{"compound": "ordered CdSn₀.₅Si₀.₅As₂", "space_group": "I4̄, no. 82", "method": "PBEsol", "remark": "doubtful: two programs disagree under PBEsol", "energy relative to the composition-weighted average of CdSiAs₂ and CdSnAs₂ in their I4̄2d forms [meV per atom]": 2.692}